Simulation summary

Formula & Space group & Theory & Result \\
\hline
GeNbTi2 & P4/mmm & r2SCAN meta-GGA & minimum Ti–Ge interatomic distance 2.77 Å; minimum Ti–Nb interatomic distance 2.77 Å \\
Ir4RhSc5 & P4/mmm & r2SCAN meta-GGA & minimum Sc–Ir interatomic distance 2.78 Å; minimum Sc–Rh interatomic distance 2.78 Å \\
Sc6IrCu2 & Immm & r2SCAN meta-GGA & Cu–Cu nearest-neighbor distance 2.27 Å; minimum Sc–Cu interatomic distance 2.64 Å; minimum Sc–Ir interatomic distance 2.73 Å \\
BrCaHO & C2/m & r²SCAN+rVV10 & minimum O–H interatomic distance 0.96 Å; minimum Ca–O interatomic distance 2.30 Å; minimum H–Br interatomic distance 2.74 Å \\
CO2 & R-3c & r²SCAN+rVV10 & minimum C–O interatomic distance 1.16 Å \\
Au3Ba3O & C2/m & r2SCAN meta-GGA & minimum Ba–O interatomic distance 2.46 Å; Au–Au nearest-neighbor distance 2.86 Å; minimum Ba–Au interatomic distance 3.35 Å \\
Cr2HoSi2 & I4/mmm & r2SCAN meta-GGA & Si–Si nearest-neighbor distance 2.37 Å; minimum Cr–Si interatomic distance 2.47 Å; minimum Ho–Si interatomic distance 3.04 Å \\
CsAg7S4 & P4/n & r2SCAN meta-GGA & minimum Ag–S interatomic distance 2.42 Å; minimum Cs–S interatomic distance 3.60 Å \\
Mg2S6SbTl3 & C2/m & r2SCAN meta-GGA & minimum Sb–S interatomic distance 2.52 Å; minimum Mg–S interatomic distance 2.62 Å; minimum Tl–S interatomic distance 3.17 Å \\
Ba3Zn3Al & Cmcm & r2SCAN meta-GGA & minimum Zn–Al interatomic distance 2.66 Å; Zn–Zn nearest-neighbor distance 2.72 Å; minimum Ba–Zn interatomic distance 3.34 Å \\
BC4CsN4 & I41/a & r2SCAN meta-GGA & minimum C–N interatomic distance 1.15 Å; minimum B–C interatomic distance 1.59 Å; minimum Cs–N interatomic distance 3.25 Å \\
Pd6SiBi2 & Immm & r2SCAN meta-GGA & minimum Pd–Si interatomic distance 2.39 Å; minimum Pd–Bi interatomic distance 2.75 Å \\